Simulation summary

| crystal | symmetry | theory | mean distance from Sb to its 4 nearest neighbours [Å] |
|---|---|---|---|
| Al3GaSb2As2 | Amm2 | r²SCAN | 2.632 |